Computed values

Crystal; Space group; System; Method; Remark; Result
vapor-phase elimination of atomic O from ReO2Br to give ReOBr; -; -; r²SCAN-D4//ωB97X-D3(BJ); not checked against measurements; BDE(0 K) 7.03 eV
single Zn atom on free-standing graphene with a one-ring six-atom hole; -; where it lands; r²SCAN+rVV10; this method missed its lab check; d_⊥ from the sheet mid-plane 0.00 Å
bare CoSi2(111), ending in a Si-Co-Si trilayer; -; "C atom (in CH3; bonded to 3 H, and to Si of the surface; one of 2 alike) of reacted AlMe3 (split into CH3Al (on Co and Si) and 2 × CH3 (on Si)), coverage 0.91 per nm²"; r²SCAN ΔSCF on r²SCAN+rVV10 geometries; "its lab check passed, but had no case like this; other products may be lower"; binding energy E_b of the carbon 1s level with respect to the Fermi energy after calibration to one experimental line 283.34 eV
isolated neutral N–Tl diatomic system; -; lowest electronic state found, relative to the separate atoms; scalar-relativistic LDA; not checked against measurements; "V(r = 0.5 Å) 896.8 eV; V(r = 0.6 Å) 497.4 eV; V(r = 0.7 Å) 284.9 eV"
(101) face of alpha-cristobalite SiO2 carrying 4.9 hydroxyls per square nanometre as single silanols; -; "C atom (in C2H6O2Si; bonded to 3 H and O; one of 2 alike) of the adsorbed product of the step O-Si(nPr)(OMe)2* + H → O-Si(OMe)2* + C3H8 (earlier: Si(nPr)(OMe)3 binds at O-H and loses OMe as MeOH), coverage 0.61 per nm²"; HSE06 ΔSCF on r²SCAN+rVV10 geometries; "not checked against measurements; the product may have lower forms"; core-level C 1s binding-energy shift (relative to C bonded to 3 H and O in gaseous Si(nPr)(OMe)3) 0.13 eV
gaseous CoCl(CO)2; -; name: dicarbonylchlorocobalt; binary-encounter-Bethe (BEB) theory on Hartree-Fock orbitals with an ωB97M-V threshold; "not checked against measurements; Hartree-Fock's electronic state may differ from DFT's"; "total ionisation cross section σ_ion for 70 eV electrons 10.4 Å²; total ionisation cross section σ_ion for 100 eV electrons 10.6 Å²; total ionisation cross section σ_ion for 200 eV electrons 9.16 Å²; total ionisation cross section σ_ion for 500 eV electrons 5.86 Å²; total ionisation cross section σ_ion for 1000 eV electrons 3.70 Å²"
In-doped wurtzite GaN with In on 16.7% of cation sites; -; (0001) film at 0% biaxial strain, one quasi-random Ga40In8N48 cell; r²SCAN+rVV10; -; "average Born effective charge of Ga perpendicular to the c axis 2.66 e; mean BEC of Ga along c 2.79 e; average Born effective charge of In perpendicular to the c axis 2.76 e; mean BEC of In along c 2.95 e; average Born effective charge of N perpendicular to the c axis -2.68 e; mean BEC of N along c -2.82 e"
rearranged model of amorphous Al2O3 with OH termination in which fluorine replaces 5.4 OH groups per square nanometer; -; reaction OH(surface) + 1/2 F2(g) → F(surface) + 1/2 O2(g) + 1/2 H2(g), 1.11 nm² cell; r²SCAN+rVV10; "not checked against measurements; a rebuilt layer, which a real surface needn't reach; one patch of a glass that a learned potential made"; integral reaction energy at this coverage, averaged from zero coverage -0.76 eV
β-Si3N4(0001) with 6.0 OH and 6.0 NH per nm²; -; tricarbonyl(trimethylenemethane)ruthenium adsorbed, 1.50 nm² cell, gas at 10 Pa; transition-state theory on optB88-vdW//r²SCAN+rVV10; "not checked against measurements; the slab has a lower form"; log₁₀ of the equilibrium fractional surface coverage of the undissociated molecule at 250 °C, reactions excluded -7.4
InGaZnO4; P2/m; Ga vacancy (V_Ga), Ga and Zn ordered in rows, charge 0, spin 1/2, about C1 symmetry, nucleus: In with 6 O at 2.13 to 2.22 Å, 4.74 Å from the atom with the most spin; r²SCAN on HSE06 geometries; the state is in doubt; ∫(ρ↑ − ρ↓) dV over the atom's Voronoi cell 0.000 electrons
isolated slab with 3 metal-atom layers built from bulk ferroelectric Pca21 ZrO2 in the (111) orientation; -; polar axis c, with 1 × (F⁻ added on the positive face and O replaced by F on the negative face) per 46 Å² cell; r²SCAN+rVV10; not checked against measurements; "mean Bader charge of the cations in cation layer 1 from the face the polarization points toward 2.67 e; mean Bader charge of the cations in cation layer 2 from the face the polarization points toward 2.68 e; mean Bader charge of the cations in cation layer 3 from the face the polarization points toward 2.67 e"
Pt/1H-NbS2 free-standing monolayer with one S2 double vacancy, both S atoms of a column removed (one Pt atom); -; -; r²SCAN+rVV10 on rev-vdW-DF2 geometries; "this method missed its lab check; noisy, as this method makes the sheet falsely magnetic"; "adsorption energy at the most stable site, relative to the isolated atom (positive = bound) 6.99 eV; E_TS (through-sheet penetration, free atom = 0) -5.79 eV; energy at the global minimum site vs. adatom on the pristine sheet -3.06 eV; energy at the top of the pass-through path measured from the adatom state on the pristine monolayer -1.85 eV"
Pt(MeCp)Me3 adsorbed on bare Si(100), with buckled dimers (p(2×2)); -; coverage 0.85 per nm², intact; ωB97M-V//r²SCAN+rVV10; "the same calculation in r2SCAN+rVV10 missed its lab check; partly dissociated, with a bond stretched by over 18%; at best metastable, as a reacted form is lower in r2SCAN+rVV10"; E_ads (negative for stable adsorption) -1.74 eV
ZB GaAs; -; B-vacancy pair (B_Ga–V_Ga), charge -3, Cs symmetry, local vibrational mode: the 2nd highest of 3; r2SCAN meta-GGA; -; isotopic shift Δν in the harmonic approximation (¹⁰B relative to ¹¹B at the B atom of the defect) 21.3 cm^-1
gas-phase ion-pair formation e⁻ + OH → O⁻ + H⁺ + e⁻; -; -; PBE0-D3(BJ)//ωB97X-D3(BJ); not checked against measurements; thermochemical reaction threshold ΔE(0 K) 16.58 eV
bare Ir(111); -; ordered monolayer of the thiol C18H38S (R-SH → RS* + ½ H2, R = octadecyl), 5.24 molecules per nm², 1 per cell; r²SCAN+rVV10 on rev-vdW-DF2 geometries; not checked against measurements; Φ_bare 5.64 eV
SiF2CH3* fragmentation step giving CH3* + SiF2* on an Ru(0001) slab; -; -; RPBE//rev-vdW-DF2; -; E_TS − E_IS, with the adsorbed reactant as initial state 0.41 eV
the reaction AlH3Cl* → AlH3* + Cl* on Al/Rh-terminated RhAl(110); -; -; harmonic transition-state theory on optB88-vdW//rev-vdW-DF2; the same calculation in rev-vdW-DF2 missed its lab check on barriers; "log10 of the forward rate constant in s⁻¹ at 200 °C 6.9; log10 of the forward rate constant in s⁻¹ at 300 °C 8.0; log10 of the forward rate constant in s⁻¹ at 400 °C 8.7; log10 of the reverse reaction rate per site in s⁻¹ at unit coverages and 300 °C 9.8"
gas-phase DI channel e⁻ + C2HF5 → 2e⁻ + CF3CHF⁺ + F; -; parent molecule: pentafluoroethane; ωB97M-V//ωB97X-D3(BJ); -; thermochemical reaction threshold ΔE(0 K) 14.59 eV
3L GaS (AbbA BccB CaaC); -; sites lettered from the bottom, anions in capitals; r²SCAN+rVV10; not checked against measurements; "layer 2 contribution to the CBM (layers counted from the bottom) 53 %; layer 3 contribution to the CBM (layers counted from the bottom) 24 %"
near-interface Si DB (three O back bonds) in nitrided SiO2 on Si(001); -; 5.8 Å into the amorphous SiO2 from interface 1, total charge 0, reaction: Si• + H2 → Si-H + H; r²SCAN+rVV10 + transition-state theory with a kT/h prefactor; "one path at one site in one model; the same calculation in HSE06 missed its lab check"; "log10(k_f/s⁻¹) with zero-point energy correction at 125 °C 10.2; log10(k_f/s⁻¹) with zero-point energy correction at 400 °C 11.5"
Ti–Br bond in gas-phase TiBr; -; -; ωB97M-V//ωB97X-D3(BJ); "not checked against measurements; includes a large, rough spin-orbit shift; a ground state's spin is unsure"; BDE(0 K) 3.61 eV
gas-phase reaction SbMe2(NH2) → SbMe2 + NH2; -; -; CCSD(T)//PBE0-D3(BJ); not checked against measurements; bond dissociation enthalpy (BDE) at 298 K 273.3 kJ/mol
Al(CH3)2ClI(a) + Cu(a) → Al(CH3)ClI(a) + Cu(CH3)(a) on θ-CuAl2(001) (Al-terminated); -; -; harmonic transition-state theory on r²SCAN+rVV10//rev-vdW-DF2; "the same calculation in rev-vdW-DF2 missed its lab check on barriers; the surface itself rearranges; the path may rise further; only an estimate, as no saddle converged"; "log10 of the site-normalized forward rate constant in s⁻¹ at unit coverages, 200 °C 7.0; log10 of the site-normalized forward rate constant in s⁻¹ at unit coverages, 300 °C 7.9; log10 of the site-normalized forward rate constant in s⁻¹ at unit coverages, 400 °C 8.5"
C interstitial within a freestanding 1T-HfS2 monolayer; -; -; dielectric-dependent range-separated hybrid r²SCAN; "the same atoms are lower as another defect; such values missed their lab check"; "trap level E_t − E_v (0/-1) 2.85 eV; trap depth E_c − E_t (0/-1) 0.20 eV; Fermi-level position of the 0/-1 charge-state transition, with the vacuum level as zero -4.64 eV; trap level E_t − E_v (+2/0) 1.16 eV; trap depth E_c − E_t (+2/0) 1.89 eV; Fermi-level position of the +2/0 charge-state transition, with the vacuum level as zero -6.33 eV"
cubic BAs; F-43m; Mo on B's site, charge +1, 2 unpaired electrons, no free-carrier scattering, 1e20 defects/cm³, 300 K, relaxation-time approximation; PBEsol (partly with r²SCAN force constants) + T-matrix and Boltzmann transport; "the same calculation in r2SCAN missed its lab check on dopants that give free carriers; leaves out scattering by the defect's spin or reorientation; from a small supercell, whose images affect the defect strongly"; "frequency below which phonons contribute 50% of κ_L 3.4 THz; MFP below which phonons contribute 50% of the lattice thermal conductivity 140 nm"
a Si dangling bond (backed by three O) near the interface of SiO2 on Si0.5Ge0.5(001) strained to Si; -; 3.6 Å into the amorphous SiO2 from interface 2, total charge 0, reaction: Si• + H2 → Si-H + H; HISS + transition-state theory with a kT/h prefactor; "one path at one site in one model; the same calculation in HSE06 missed its lab check"; "log10(k_f/s⁻¹) with zero-point energy correction at 125 °C 8.3; log10(k_f/s⁻¹) with zero-point energy correction at 400 °C 10.4; log10(k_rev/s⁻¹) with zero-point energy correction at 125 °C 10.5; log10(k_rev/s⁻¹) with zero-point energy correction at 400 °C 11.7"
gaseous Ga(C5H10NOS)3 (C5H10NOS has SMILES CCN(CC)C(=O)[S-]); -; from the crystal with space group P-1, 2 formula units per primitive cell, hypothetical packing copied from the In analogue; rev-vdW-DF2; -; "molecular dipole moment 1.73 D; average Ga-O bond distance 2.048 Å; average Ga-S bond distance 2.427 Å"
reaction of [Cu(H2O)6]²⁺ with NH2OH in water to give [Cu(NH2OH)(H2O)5]²⁺ and H2O; -; ligand, in any protonation state: hydroxylamine; r²SCAN-D4/SMD//B3LYP-D4 with 12 explicit outer waters; "the same calculation in ωB97M-V/SMD missed its lab check; the method's mean absolute error on like measurements is 1.9 log units"; decadic logarithm of the complexation constant at 25 °C 5.8
RhSi; Pnma; V_Si–B complex, B next to 6 Rh and 2 Si; r²SCAN+rVV10 on rescaled r²SCAN geometries; not checked against measurements; "E_b of interstitial B to the vacancy (no ZPE, E_b > 0 for attraction) 2.57 eV; trapping energy of interstitial boron at the vacancy (positive if trapping is favourable, including r2SCAN zero-point energy) 2.60 eV"
the reaction CNH* → NH* + C* on Mo(321); -; -; RPBE//rev-vdW-DF2; not checked against measurements; reaction energy relative to isolated adsorbed species, without coadsorbate interactions -0.73 eV
LaZn2; Imma; r2SCAN structure, axes a < c < b; PBEsol + Boltzmann transport with a constant mean free path; the same calculation in r2SCAN missed its lab check; "low-field Hall coefficient R_0 for H ∥ a at T = 295 K -0.035 ×10⁻¹⁰ m³/C; ordinary low-field Hall coefficient R_H for B ∥ b at 295 K (negative for electrons) -2.65 ×10⁻¹⁰ m³/C; R_H (ordinary, B → 0, B ∥ c, T = 295 K, negative if electron-like) 4.79 ×10⁻¹⁰ m³/C; direction-averaged ordinary low-field Hall coefficient R_H at 295 K (negative for electrons) 0.702 ×10⁻¹⁰ m³/C"